Simulation summary

## cubic BAs
diffusion Monte Carlo on cohesion (with LDA's fixed nodes, against r2SCAN) results
DMC correction to the cohesive energy: 0.01 eV atom⁻¹

## Au2O3 (space group Fdd2)
HSE06 hybrid DFT results
computed minimum direct band gap: 2.82 eV

## (10-11) K$_{4}$Zr$_{5}$O$_{12}$ surface (space group P-3m1, no. 164)
r2SCAN meta-GGA results
valence band maximum below the vacuum level: 4.34 eV

## InTeSe (space group P21/c)
the Wannier-Mott model (on r2SCAN's masses and permittivity) results
remark: by the Wannier-Mott model
computed binding energy of the exciton associated with the optical gap: 0.02 eV

## VO(SeO$_{3}$) (space group P2$_{1}$/c, no. 14)
r2SCAN meta-GGA results
mass per unit volume: 4.16 g/cc
formation energy ΔE$_{cp}$ relative to the most competing phases: 30 meV per atom
E$_{coh}$: 4.79 eV atom⁻¹

## Ti4Zn3Al (space group Pmmm)
r2SCAN meta-GGA results
ΔE$_{f}$: -0.31 eV atom⁻¹

## CaAl2O(BO3)2 (space group R-3c)
r2SCAN meta-GGA results
cell volume per atom: 13.1 A^3/atom

## BaCo$_{2}$(AsO$_{4}$)$_{2}$ (space group R-3, no. 148)
r2SCAN meta-GGA results
ΔE$_{f}$: -1.73 eV atom⁻¹

## β-LiGaO$_{2}$
r2SCAN meta-GGA results
ΔE$_{f}$: -2.21 eV atom⁻¹

## TmGaS$_{3}$ (space group Ama2, no. 40)
TASK results
remark: 4f levels left out
computed E$_{g}$^dir − E$_{g}$ (TASK): 0.00 eV

## Y2CSe (space group P63/mmc)
r2SCAN meta-GGA results
cell volume per atom: 20.3 A^3/atom

## AgHg$_{2}$AlSe$_{4}$ (space group I-42m, no. 121)
r2SCAN+rVV10 results
cell volume per atom: 26.6 A^3/atom

## Sc$_{2}$GeS (space group R-3m, no. 166)
r2SCAN meta-GGA results
bulk modulus K: 85 GPa

## Ca$_{2}$ZrO$_{4}$ (space group Pbam, no. 55)
r2SCAN+rVV10 results
magnetic moment per atom: 0.00 μ_B/atom

## AlGeSe (space group R-3m)
rev-vdW-DF2 results
cell volume per atom: 24.6 A^3/atom

## LaMg2Ni9 (space group R-3m), (01-15) surface
r2SCAN meta-GGA results
specific surface energy: 1.78 J m-2